## pristine cubic TaN(100), distorted, full inhibitor layer of pyridine (bound by pyridine → C5H4N* + ½ H2), 1.54 nm² slab cell, inhibitor loading 5.2 molecules/nm²
r²SCAN+rVV10 results
remark: its electronic state is in doubt; r2SCAN+rVV10's magnetism here may be an artefact
mean length of the C-Ta bonds to the surface: 2.23 Å
mean length of the N-Ta bonds to the surface: 2.22 Å
mean Bader charge of a molecule's largest adsorbed fragment: -0.66 e
change in the cell's dipole moment from the uninhibited surface (positive if its positive end points outward): 0.58 e Å